Simulation summary

Ni₂Co₃Mn₃ (space group Immm, orthorhombic), biaxially strained by +3% in the (100) plane; PBEsol+DMFT; largest paramagnetic-state d-shell local moment at long times: 3.228 μ_B; maximum instantaneous local moment of a d shell: 3.461 μ_B
ordered Al₀.₅Ga₀.₅N (space group P3m1, trigonal), ordering with P3m1 symmetry, 38% of pairs unlike; PET-MAD-S 1.6+D3(BJ) (machine-learned potential); ΔHf: -1.20 eV atom⁻¹
TaP (space group I4₁md, tetragonal); DFT (PBEsol); cell volume per atom: 15.4 A^3/atom
PF₃ (space group Ama2, orthorhombic); SG4 (remark: doubtful); hole conductivity effective mass (directional harmonic mean): 5.486 mₑ